Calculated properties

Calculations on Ti6InAlC2 (P4/mmm) (+6.75% shear strain between [001] and [100]) with r²SCAN yield a N(E) within ~0.2 eV of E_F of 0.639 states/eV per atom, an E_strained − E_unstrained of 19.26 meV atom⁻¹ and a shear stress of 5.980 GPa.
With r²SCAN, we obtain for tetragonal ordered Hf0.5Zr0.5N (#123) (under uniaxial strain of -1% in the [100] direction) a N(E) within ~0.2 eV of E_F of 0.302 states/eV per atom, a Fermi-surface average of v_F of 10.33 10⁵ m/s, an E_strained − E_unstrained of 1.359 meV atom⁻¹ and a uniaxial stress (+ tensile, − compressive) of -3.635 GPa.
With GGA-PBE, we obtain for orthorhombic ZrTeS5 (#38) a N(E) within ~0.2 eV of E_F of 0.449 states/eV per atom.
With GGA-PBEsol, we obtain for Ca3TiCAs2 (P-6m2) a N(E) within ~0.2 eV of E_F of 0.566 states/eV per atom, a spin polarization near the Fermi level of 7.00 % and a maximum local spin moment of 0.659 Bohr magnetons.
With PBE+SOC, we obtain for TaGe (I-4m2) a N(E) within ~0.2 eV of E_F of 0.611 states/eV per atom.
Calculations on hexagonal NbP (#187) (biaxially strained by -2.25% in the (10-10) plane) with LDA yield a N(E) within ~0.2 eV of E_F of 0.314 states/eV per atom, a Fermi-surface average of v_F of 3.511 10⁵ m/s, an E_strained − E_unstrained of 19.04 meV atom⁻¹ and an avg. in-plane stress (+ = tension) of -8.767 GPa.
Calculations on rhombohedral Tl2MgAs2 (#166) with PBEsol+D3(BJ) yield a N(E) within ~0.2 eV of E_F of 0.229 states/eV per atom.
With optB88-vdW, we obtain for monoclinic SnZrS2Se2 (#10) (biaxially strained by +3% in the (100) plane) (remark: doubtful: the average over energy may be far from the value at the Fermi level itself, and can even change the other way) a N(E) within ~0.2 eV of E_F of 0.213 states/eV per atom.